Within HSE06 hybrid DFT, gadolinium nickelate (space group No. 62) is found to have a near-Fermi-level density of states (DOS, window half-width ≈ 0.4 eV) of 0.093 states/eV per atom, a spin polarization ratio near the Fermi energy of 100 % and a maximum local spin moment of 6.934 μ_B.
Within r2SCAN+SOC, a neutral C interstitial in Ti4SbN2S (space group P-6m2) (32-atom cell) is found to have a near-Fermi-level density of states (DOS, window half-width ≈ 0.4 eV) of 0.439 states/eV per atom.
the intermetallic V4NiGa(010) surface (space group No. 65) (18.6 Å film) was studied in SevenNet-0 (machine-learned potential), where its surface formation energy equals 3.23 J/m2.
Silicon incorporated on the germanium sublattice (next to 2 Ge and 8 Hf) in hafnium molybdenum germanide Hf4MoGe3 (space group No. 15) (1 in 12) was studied in r2SCAN meta-GGA, where its cell length a equals 11.66 Å, its unit-cell parameter b equals 10.40 Å, its c equals 5.265 Å, its mean distance between the dopant and its 10 nearest neighbours equals 2.715 Å and its volume change per atom equals -0.349 %.
Cd substituting for In in InGaAlN3 (space group Cc) (1 in 6) was studied in PET-OMat-S (machine-learned potential), where its substitutional energy equals 1.40 eV.
Within GGA-PBEsol, the (110) surface of Sr3MgIn2 (space group P4/mmm) (8.6 Å film) is found to have a near-Fermi-level density of states (DOS, window half-width ≈ 0.2 eV) of 1.034 states/eV per atom.
Within MACE-MPA-0 (machine-learned potential), the tantalum aluminum oxide Ta2AlO6 (space group No. 136) is found to have a compression modulus of 236 GPa.
Tin incorporated on the gallium sublattice in rhenium gallium silicide ReGaSi (space group No. 129) (1 in 16) was studied in r2SCAN meta-GGA, where its cell length a equals 3.200 Å, its c equals 8.054 Å, its mean distance between the dopant and its 14 nearest neighbours equals 2.884 Å and its volume change per atom equals 1.045 %.